First-principles data

Q: What does transition-state theory on HSE06-D3(BJ)//r2SCAN+rVV10 give for the reaction [C8H18O3P]* + Ru(tmm)(CO)3 → [C8H18O3P]Ru(tmm)(CO)2* + CO (Ru(tmm)(CO)3 = tricarbonyl(trimethylenemethane)ruthenium) at a full inhibitor layer of octylphosphonic acid (bound by OctPO3H2 + OH* → PC8H18O3* + H2O; 0.7 per nm²) on amorphous SiO2 with a methylated surface, used as a model of SiOCH, having 2.8 Si-CH3 and 1.4 OH per square nanometer (1.45 nm² supercell, gas pressure 10 Pa) (remark: not checked against measurements; one patch of a glass that a learned potential made; the separated products may be too high; the slab may have a lower form; with estimated vibrations)?
A: The Arrhenius activation energy of the gaseous product's desorption step, 250 °C is 0.22 eV and the log10(k_des/s⁻¹) of the gaseous product at 250 °C is 11.8.

Task: estimate the transition-state theory on optB88-vdW//r2SCAN+rVV10 result for the reaction N-H* + SiMe3(NMe2) → N-SiMe3* + HNMe2 (SiMe3(NMe2) = (dimethylamino)trimethylsilane) on amorphous Si3N4 with 4.3 F and 4.3 NH per nm² (1.16 nm² cell, gas at 10 Pa) (remark: not checked against measurements; its edge-sharing tetrahedra may be unusually reactive; one patch of a glass that a learned potential made; the slab has a lower form).
Answer: Arrhenius activation energy of the gaseous product's desorption step, 250 °C 0.44 eV and log10(k_des/s⁻¹) of the gaseous product at 250 °C 11.7